The reaction P(SiH3)3(g) → P(SiH3)2* + SiH3* (dissociative adsorption; the two halves go to facing atoms of two dimer rows) at whichever two nearby dimer atoms give the lowest path (bare Ge and bare Ge) on clean Ge(001)-2×1 (2.56 nm² cell) was studied in HSE06-D3(BJ)//r²SCAN+rVV10 (remark: r2SCAN+rVV10 missed its lab check on barriers), where its activation energy with respect to the adsorbed reactant equals 0.27 eV, its E_TS − E(separated reactants) equals -1.52 eV and its reverse barrier equals 0.31 eV.
Within HSE06-D3(BJ)//r²SCAN+rVV10, the reaction O-Mn(C5H5)* + H2S → O-Mn(SH)* + CpH (co-reactant's ligand exchange; following O-H* + MnCp2 → O-Mn(C5H5)* + CpH; the grafted Mn is bonded to one O and one OH of the surface) on α-cristobalite SiO2(101) with 4.9 single silanols per nm² (1.63 nm² cell) (remark: r2SCAN+rVV10 missed its lab check on barriers; the reference surface isn't in its lowest form; the reference surface relaxed to a lower form) is found to have an activation energy with respect to the adsorbed reactant of 0.37 eV, an E_TS − E(separated reactants) of -0.14 eV, a reverse barrier from the adsorbed products of 0.79 eV and a max(E_j − E_i) over all states i and later states j of the reaction path, including the desorbed state of 0.77 eV.
The reaction O-H* + Ti(NMe2)4 → O-Ti(NMe2)3* + HNMe2 (first ligand exchange) on Si(111), with one OH on each top Si atom (1.15 nm² cell) was studied in RPBE//r²SCAN+rVV10 (remark: r2SCAN+rVV10 missed its lab check on barriers; the saddle may be that of another motion), where its forward barrier relative to an intermediate equals 0.25 eV, its barrier height measured from the separated reactants equals 0.74 eV, its ΔE‡_rev, largest minimum-to-saddle increase equals 0.11 eV and its overall barrier E_b (biggest climb from any state to a downstream state, up to and including desorption) equals 0.74 eV.